DFT results

α-Ge, F interstitial defect paired with a F interstitial defect, in its lowest form at each charge by DD-r²SCAN → algebraically smallest eigenvalue of P_ij, the elastic dipole tensor, in the 0 charge state (positive if the crystal expands) 2.2 eV, P_2 (q = 0), elastic dipole tensor eigenvalue with P_1 ≤ P_2 ≤ P_3 (positive for expansion) 2.5 eV, largest principal value of the elastic dipole tensor in charge state 0 (positive for lattice expansion) 19.4 eV
BN [#216], F on the N site, charge +2, no free-carrier scattering by HSE06 (partly with r²SCAN force constants) + T-matrix and Boltzmann transport (remark: the same calculation in r2SCAN missed its lab check on dopants that give free carriers; the defect's scattering is probably a little low) → critical defect density n_c for a 10% loss of lattice thermal conductivity (LTC) at room temperature 7e+18 cm⁻³, critical defect density n_c for a 50% loss of lattice thermal conductivity (LTC) at room temperature 1e+20 cm⁻³
AlSb [F-43m], antiphase boundary on (110), after sliding sideways from the ideal structure, under 2% compressive biaxial strain in the plane by HSE06 on r²SCAN geometries (remark: not checked against measurements) → planar fault energy 460 mJ/m²
AlI adsorbed on Al/Ni-terminated NiAl(110) by rev-vdW-DF2 → ΔE_ZPE,ads 0.04 eV, net Bader charge of the adsorbate 0.65 e, ΔΦ upon adsorption (1 adsorbate per 0.94 nm²) 0.11 eV, highest harmonic vibrational frequency of the adsorbate 438 1/cm
HfF4 (100) with one HfF4 unit added, reaction Hf* + 4 F* + 3 Hhfac(g) → HfF(hfac)3(g) + 3 HF(g) at the added Hf atom (originally bonded to 6 F), 1.52 nm² cell by rev-vdW-DF2//r²SCAN+rVV10 (remark: r2SCAN+rVV10 missed its lab check on which materials etch) → overall ΔE per removed atom 1.13 eV
N_O defect in melt-quenched amorphous InGaZnO4 (quench rate: 270 K/ps) by HSE06 (remark: a learned potential made the glass; not checked against measurements, and a related check on crystals missed) → standard deviation of the ε(+1/-1) transition level across defect sites 0.30 eV, intersite standard deviation of the height of the (+1/-1) level above the top of the valence band 0.28 eV
NiSi2 [#225], Ga on the Ni site by RPBE (remark: not checked against measurements) → trace of the relaxation volume tensor 15.2 Å^3, dE_f/dε for biaxial strain in the (001) plane, tension positive -76 meV/%, dE_f/dε (uniaxial stress ∥ [100], tensile ε > 0) -22 meV/%
a-In-Ga-O (cation ratio In:Ga = 2:1), O atom (bonded to 3 In and 1 Ga; 3.86 Å from the defect) (the higher in shift of 2 such) at interstitial H (charge -1; as a hydroxyl; nearest metals Ga at 2.3 Å, In at 2.6 Å, Ga at 2.7 Å, In at 3.0 Å and Ga at 3.5 Å) by r2SCAN (remark: not checked against measurements; a learned potential made the glass; it may ionize in a larger cell; metals trap two of the electrons, and in HSE06 such forms are almost never as stable as charge +1; includes a lasting rearrangement of the glass; without the cell's charged background, about 0.2 eV higher per unit of positive charge; with the core hole its sign may differ) → initial-state chemical shift of the O 1s binding energy from its mean in the defect-free film 0.27 eV, ΔE_B(O 1s, initial state) with respect to the same site in the defect-free cell -0.03 eV
the reaction PFO* → PF* + O* on Ir(111) by harmonic transition-state theory on optB88-vdW//rev-vdW-DF2 (remark: the same calculation in rev-vdW-DF2 missed its lab check on barriers) → log10 k_fwd (s⁻¹) at 200 °C -3.9, log10 k_fwd (s⁻¹) at 300 °C -0.9, log10 k_fwd (s⁻¹) at 400 °C 1.1, log10(k_rev/s⁻¹) at 300 °C, per site at unit coverages 2.2
a parallel bilayer of H-WTe2 on H-MoTe2 in AbA CaC stacking, sites lettered from the bottom, anions in capitals, strained to a common lattice by LDA (remark: not checked against measurements) → stacking energy relative to AbA BcB -3.48 meV per unit cell, interlayer gap Δz between the interfacial atomic planes 3.335 Å, electrostatic potential step Δφ across the slab (vacuum above minus below) 114.6 mV, interlayer shear frequency ω_S in the rigid-layer model 17.3 1/cm, out-of-plane rigid-layer mode frequency 24.1 1/cm
AlN:Lu (16.7 cat%), layered hexagonal structure with the layers fixed flat, clamped to the wurtzite phase's (0001) plane at 0% biaxial strain, one quasi-random Al40Lu8N48 cell by HSE06 on r²SCAN+rVV10 geometries (remark: not checked against measurements) → energy difference from the wurtzite film, E − E_film(wurtzite) 387.4 meV per formula unit
zinc-blende SiC, O on the C site paired with a Si vacancy defect, 3C polytype, charge +1, spin 3/2, about C3v symmetry, nucleus: Si with 4 C at 1.88 to 1.89 Å, 4.6 Å from the atom with the most spin, mean of 3 alike by r²SCAN on HSE06 geometries (remark: a state with opposed spins is lower; not HSE06's ground state; the isotropic part lacks core polarization) → isotropic hyperfine interaction with the ²⁹Si nucleus -2.26 MHz, anisotropic ²⁹Si hyperfine constant b (A∥ = a + 2b) -0.50 MHz
an isolated pair of neutral P and Cu atoms, lowest electronic state found, head-on collision, by centre-of-mass energy by scalar-relativistic r²SCAN (remark: not checked against measurements) → distance of closest approach at 1000 eV 0.4703 Å, distance of closest approach at 3000 eV 0.3153 Å
a-InGaZnO (In:Ga:Zn = 4:2:3), O atom (bonded to 2 In and 2 Zn; 3.20 Å from the defect) at an O vacancy (charge +2; the missing O was bonded to 2 In and 2 Zn; nearest metals In at 2.2 Å, Zn at 2.3 Å, Zn at 2.4 Å, In at 2.5 Å and In at 3.4 Å) by HSE06 on r²SCAN geometries (remark: such values missed their lab check; a learned potential made the glass) → ¹⁷O C_Q 2.91 MHz
reaction Rh(acac)(CO)2* → Rh(CO)2* + acac* on Al/Rh-terminated RhAl(110), acac: acetylacetonate by RPBE//rev-vdW-DF2 (remark: this method puts whole depositions too far uphill) → ΔE_rxn (species adsorbed separately) -0.79 eV
gas-phase electron-impact dissociative ionization ZnHCl + e⁻ → Cl⁺ + ZnH + 2e⁻ by r²SCAN-D4//ωB97X-D3(BJ) (remark: not checked against measurements) → thermochemical reaction threshold ΔE(0 K) 17.63 eV